DFT results

With r2SCAN+rVV10, we obtain for a free-standing HfO2 slab (parent phase: monoclinic P21/c, orientation: (111), cation layers: 5) (49 Å² surface cell, 3 HCl added to each of the top and bottom faces) (remark: not checked against measurements; sensitive to the arrangement of H) a mean bond length of Cl bound to 1 cation (at the face with the lower vacuum level) of 2.50 Å, a mean Bader charge of Cl bound to 1 cation (at the face with the lower vacuum level) of -0.69 e, an average bond length of 2-fold coordinated Cl at the surface with the lower vacuum level of 2.69 Å, an avg. Cl Bader charge (bound to 2 cations, lower-E_vac face) of -0.68 e, an average bond length of 3-fold coordinated O at the surface with the lower vacuum level of 2.09 Å and an avg. O Bader charge (bound to 3 cations, lower-E_vac face) of -1.29 e.